## α-cristobalite SiO2(101) at a hydroxyl coverage of 4.9 nm⁻² (one OH per silanol Si), reaction O-H* + Al(NMe2)3 → O-Al(NMe2)2* + HNMe2 (first ligand exchange), periodic cell with a 1.63 nm² cross section
HSE06-D3(BJ)//r²SCAN+rVV10 results
calculated pre-reaction bandgap of the thin slab with surface states included: 7.75 eV
vacuum-aligned highest occupied eigenvalue of the initial slab: -9.20 eV
vacuum-referenced LUMO level of the slab prior to the reaction: -1.44 eV
calculated band gap of the thin slab after the reaction step (surface states included, any gas-phase product removed): 4.92 eV
top of the slab's occupied states referenced to vacuum after the step once any gaseous product has left: -5.90 eV
vacuum-aligned lowest empty level of the slab after reaction and purge of any gaseous product: -0.97 eV

## rutile titania in #136, Ag-on-Ti substitution (Ag_Ti), charge -2, spin 1/2, about C2h symmetry, nucleus: Ti with 6 O at 1.87 to 2.05 Å, 3.49 Å from the atom with the most spin, mean of 2 alike
PBEsol on HSE06 geometries results
remark: hardly checked against measurements for such a metal
⁴⁷Ti isotropic hyperfine coupling constant: 0.12 MHz
axial component of the ⁴⁷Ti hyperfine tensor, (A∥ − a_iso)/2: -0.51 MHz

## Rh(Me-amd)(CO)2 adsorbed on Rh(111) precovered with 10.2 Si per nm², 1.57 nm² cell, Me-amd: N,N'-dimethylacetamidinate
r²SCAN+rVV10//rev-vdW-DF2 results
remark: the same calculation in rev-vdW-DF2 missed its lab check on clean surfaces; the surface itself rearranges; the slab's lower magnetic state isn't used
adsorption energy E_ads (negative = bound): -4.17 eV

## the gas-phase protolysis IrH(PF3)4 + HCl → IrCl(PF3)4 + H2
PW6B95-D3(BJ)//ωB97X-D3(BJ) results
remark: the same calculation in ωB97M-V missed its lab check on activation energies; a lower saddle may exist
enthalpy of activation at 298 K (singlet pathway, from separated reactants): 173.1 kJ mol⁻¹

## gaseous Rh(EtCp)2, name: bis(ethylcyclopentadienyl)rhodium
G0W0@ωB97X-D3(BJ)//ωB97X-D3(BJ) results
remark: not checked against measurements
binding energy of occupied level 19 counted down from the HOMO, degenerate levels counted once: 14.4 eV
binding energy of occupied level 20 counted down from the HOMO, degenerate levels counted once: 15.1 eV
binding energy of occupied level 21 counted down from the HOMO, degenerate levels counted once: 15.6 eV
binding energy of occupied level 22 counted down from the HOMO, degenerate levels counted once: 16.6 eV
binding energy of occupied level 23 counted down from the HOMO, degenerate levels counted once: 17.4 eV
binding energy of occupied level 24 counted down from the HOMO, degenerate levels counted once: 17.8 eV

## pentamolybdenum trisilicide in #140, W5Si3 structure, under uniaxial tensile stress along [110]
r2SCAN results
[001] lateral strain at a longitudinal tensile strain of 1%: -0.3 %
[001] lateral strain at a longitudinal tensile strain of 2.5%: -0.6 %
[001] lateral strain at a longitudinal tensile strain of 5%: -1.2 %
[001] lateral strain at a longitudinal tensile strain of 7.5%: -1.8 %
[001] lateral strain at a longitudinal tensile strain of 10%: -2.3 %

## (10-10) surface of GaN with one OH group bonded to each outermost gallium and one hydrogen atom to each outermost nitrogen, band of the symmetric Ga-N stretch of NH bonded to three Ga (7 modes per cell), lateral cell size 1.0 nm²
PBEsol results
remark: less sure, as it couples to atoms that were held
intensity-weighted ⟨ν̃_harm⟩: 488 cm^-1

## elemental silicon-I, S–F complex (S_Si–F_i), charge 0, spin 1/2, about Cs symmetry, nucleus: Si with 1 S at 2.31 Å and 3 Si at 2.33 to 2.36 Å, with the most spin, mean of 2 alike
r²SCAN on HSE06 geometries results
remark: probably depends on the cell's size; sensitive to the k-mesh
net spin within the atom's Voronoi cell: 0.068 electrons

## SiC in P63mc, N on C's site at the Si core of the Frank partial of vacancy type, 4H polytype, Burgers vector 1/4[0001], line along ⟨11-20⟩, fault plane (0001), lowest core structure found, one defect per 12.3 Å of line
r2SCAN results
distance between N and its closest neighboring atom at the core, charge +1: 1.82 Å
Löwdin Q(N), core site, charge state +1: -0.87 e
distance of the lowest-energy site from the dislocation core centre, charge state +1: 3.9 Å
excess Voronoi volume, in the undecorated dislocation core, of the lowest-energy site for defect charge +1: -6.8 %

## Rh_Si in IrSi(011) (Si termination, depth 4.5 Å), shortest axis b, longest axis c
rev-vdW-DF2 results
remark: a whole plane shifted sideways, so it may depend on the slab's size
perpendicular height of rhodium measured from the outermost atoms of the clean surface: -4.46 Å
off-centre displacement of the rhodium atom: 0.56 Å
distance between Rh and the closest Ir atom: 2.50 Å
distance between Rh and the closest Si atom: 2.70 Å
AIM atomic charge q_Rh: 0.01 e
maximum host-atom displacement Δr_max: 0.68 Å

## one adsorbed Cu atom on a (111)-oriented Al substrate compressed by 3% along both in-plane directions
RPBE results
remark: not checked against measurements
adatom migration barrier for hopping in the most favorable direction: 0.043 eV
exchange-mechanism migration barrier of the adatom at the surface: 0.522 eV

## aluminum and tantalum co-doped ZrO2, monoclinic P21/c polymorph, 6.25% and 6.25% of cation sites respectively, on a (001) polar-phase template at -2% epitaxial strain, in its own energetically favored orientation, one Zr28Al2Ta2O64 quasirandom configuration
r²SCAN+rVV10 results
average QTAIM atomic charge of Zr: 2.67 e

## Ru2Al3 in #139, Sc diffusion by exchange with a vacancy, on the Ru sublattice, in a pair with one Ru vacancy
PBEsol on r²SCAN geometries results
remark: not checked against measurements; a structure wasn't relaxed in its final electronic state; an upper bound; activation energies built on it missed their lab check
migration energy in the (001) plane: 3.08 eV
upper bound on the barrier to 3D long-range migration, E_m: 8.58 eV
maximum saddle-point energy of the dopant-moving jumps, with the lowest dopant–vacancy pair as zero: 2.42 eV

## otherwise clean Ge(001)-2×1 at ε∥ = +1.5%, reaction PH2* → PH* + H* (decomposition of an adsorbed fragment; the group's H moves to a surface Ge atom that is two bonds from its site, and its P atom bonds to a surface Ge atom that is two bonds from its site) at the two atoms of one dimer (Ge-PH2 and Ge-H), 2.64 nm² slab cell
r²SCAN+rVV10 results
remark: this method missed its lab check on barriers; a state with two lone dangling bonds may have a lower, spin-polarized form; a structure isn't fully relaxed; its electronic state is in doubt; the path was followed in a higher electronic state
forward activation energy: 1.43 eV
reverse activation energy: 1.04 eV

## amorphous indium gallium zinc oxide with an atomic ratio of In:Ga:Zn = 10:1:1, O atom (bonded to 2 In and 1 Ga; 2.87 Å from the defect) at interstitial H (charge -1; as H on metal; nearest metals In at 1.9 Å, In at 2.2 Å, Ga at 2.9 Å, Zn at 2.9 Å and In at 3.1 Å)
HSE06 on r²SCAN geometries results
remark: such values missed their lab check; a learned potential made the glass; usually not the lowest form at this charge
¹⁷O quadrupolar coupling constant C_Q: 5.63 MHz

## W(001)/o-Hf0.5Zr0.5O2/W(001) capacitor with an excess of 6.0 O/nm², O atom (bonded to 3 W at 2.08 to 2.29 Å and 1 Zr at 2.22 Å; 1.4 Å from the defect's centre; 0.3 Å outside the electrode's outer plane that the polarization points towards) at a W vacancy (in the electrode's outer plane that the polarization points towards) in a stack
LAK ΔSCF on r²SCAN geometries results
remark: atoms' shifts narrowly missed their lab check; one small model of the interface; the stack has a lower, rebuilt form; includes a wider rearrangement of the stack; atoms move off their sites
E_B(O 1s, with defect) − E_B(O 1s, same atom without defect): -0.60 eV

## surface reaction CCCHCHO(ads) + O(ads) → CCCHCO(ads) + OH(ads) on Ir(100)
r²SCAN+rVV10//rev-vdW-DF2 results
remark: not checked against measurements
reaction energy at infinite separation of the adsorbed species: -0.31 eV

## CH3C(C)CH* dissociation into CH3CCH* and C* on the Al/Ru-terminated RuAl(110) surface
harmonic transition-state theory on r²SCAN+rVV10//rev-vdW-DF2 results
remark: the same calculation in rev-vdW-DF2 missed its lab check on barriers; the slab's lower magnetic state isn't used
log₁₀ of the forward rate constant k_f (s⁻¹) at 200 °C: 4.4
log₁₀ of the forward rate constant k_f (s⁻¹) at 300 °C: 5.9
log₁₀ of the forward rate constant k_f (s⁻¹) at 400 °C: 7.0
log10(k_rev/s⁻¹) at 300 °C, per site at unit coverages: -1.2

## ferroelectric Bi₂O₉SrTa₂, Ir-for-Bi substitution
r²SCAN with HSE06 band edges results
remark: spin-orbit coupling matters here, and is left out; less sure for a partly filled d or f shell; the carriers may be the host's own; a charge may not be stable; the host's gap is unsure
transition level (4+/3+) above E_v: 1.07 eV
transition level (4+/3+) below E_c: 2.69 eV

## Mg/Hf co-substituted wurtzite AlN with cation-site fractions of 16.7% Mg and 16.7% Hf, (0001) epitaxial film, -3% biaxial strain, alloy modeled by one Al32Mg8Hf8N48 SQS
PBEsol results
remark: the same calculation in HSE06 missed its lab check
calculated energy gap (counting any defect levels): 2.12 eV

## O vacancy holding one H in amorphous In-W oxide (In:W = 5:1), W–H–W bridge in charge state 0, bonds of 1.92 and 1.95 Å, min. H···O separation 2.30 Å
r2SCAN results
remark: a learned potential made the glass
QTAIM charge of H: -0.47 e

## SnO2 (P42/mnm) with Pb on 2.08% of the Sn sites (5.7×10²⁰ cm⁻³), periodic array of neutral dopants, at the undoped r2SCAN lattice, no spin-orbit coupling
LAK on r²SCAN geometries results
remark: not checked against measurements
M_rms·V_cell for dopant scattering of electrons (q = 0.57 Å⁻¹, states 1.07 eV from E_c): 210 eV Å³

## rock salt magnesia, Ga–Na complex (Ga_Mg–Na_Mg), lowest-energy configuration for each charge state
HSE06 results
remark: not checked against measurements
formation energy change ΔE_form of the defect in charge state 0 for a -1.5% hydrostatic change in cell volume: 53 meV
formation energy change ΔE_form of the defect in charge state 0 for a +1.5% hydrostatic change in cell volume: -53 meV
ΔE_f at -2% biaxial strain in the (001) plane, lowest-energy defect orientation, q = 0: 87 meV
ΔE_f at +2% biaxial strain in the (001) plane, lowest-energy defect orientation, q = 0: -99 meV
ΔE_form (-1% strain, uniaxial stress ∥ [110], q = 0, most stable orientation): 13 meV
ΔE_form (+1% strain, uniaxial stress ∥ [110], q = 0, most stable orientation): -28 meV

## Ga-site vacancy near the interface of Al2O3 on GaAs(001) terminated by Ga, at 3.2 Å into GaAs off interface 1, the cation-terminated GaAs (001) upper face bordering Al2O3, with bonds to 4 As
HSE06 results
remark: one site in one model; a metastable level; not converged with the cell's size; this method missed its lab check
vertical charge transition level above the GaAs VBM (charge -2 → -3): 1.02 eV
lattice relaxation energy following the vertical -2 → -3 transition: 0.28 eV
vertical charge transition level above the GaAs VBM (charge -3 → -2): 0.56 eV
lattice relaxation energy following the vertical -3 → -2 transition: 0.18 eV
mass-weighted distortion ΔQ (-2/-3): 3.8 amu^½ Å